Crystal & Method & Remark & Pair binding energy (neutral pair from neutral constituents, positive if bound) [eV] \\
\hline
C on B's site beside P on N's site in free-standing monolayer h-BN & rev-vdW-DF2 & depends on the cell's size; not checked against measurements & 1.02 \\